Simulation summary

When a P atom (in Cl2P; bonded to 2 Cl, and to Si of the surface) of reacted PCl3 (split into Cl2P (on Si) and Cl (on Si)) on Si(100)-(2×1), with one OH and one H on each dimer, and every OH on the same side of the row (coverage 0.85 per nm²) is calculated with PBEsol ΔSCF on r2SCAN+rVV10 geometries (remark: its lab check passed, but had no case like this; the surface is metastable, as it has a lower form; other products may be lower; less sure, as electrons probably drifted into a level that the hole pulls down), the core-level P 2p3/2 binding energy (from the vacuum level of the adsorbate-free surface, calibrated to one measured line) is 135.96 eV.

We ran HSE06 ΔSCF on r2SCAN+rVV10 geometries on a P atom (in Cl2P; bonded to 2 Cl, and to O of the surface) of reacted PCl3 (split into Cl2P (on Hf and O) and Cl (on Hf)) on hydroxylated monoclinic HfO2(-111), with 2.3 terminal OH and 2.3 bridging OH per nm² (coverage 0.76 per nm²) (remark: its lab check passed, but had no case like this; other products may be lower) and found that its core-level P 2p3/2 binding energy (from the vacuum level of the adsorbate-free surface, calibrated to one measured line) is 138.09 eV.

We ran r2SCAN ΔSCF on r2SCAN+rVV10 geometries on a P atom (bonded to 4 W of the surface) of reacted PCl3 (split into P (on W) and 3 × Cl (on W)) on clean (110) surface of tungsten (adsorbate coverage of 0.88 per nm²) (remark: its lab check passed, but had no case like this; other products may be lower) and found that its core-level P 2p3/2 binding energy (from the Fermi level, calibrated to one measured line) is 128.14 eV.

We ran HSE06 ΔSCF on r2SCAN+rVV10 geometries on a surface P atom (bonded to 3 In, and to F of the adsorbate; 0.5 Å below the adsorbate-free surface's top heavy atom) beside reacted SF6 (split into F3S (with no bond to the surface), 2 × F (on In) and F (on P)) on bare InP(110) surface (adsorbate coverage of 0.68 per nm²) (remark: its lab check passed, but had no case like this; other products may be lower) and found that its core-level P 2p3/2 binding energy (from the vacuum level of the adsorbate-free surface, calibrated to one measured line) is 135.25 eV and its core-level P 2p3/2 binding-energy shift (relative to the substrate's own line) is 1.91 eV.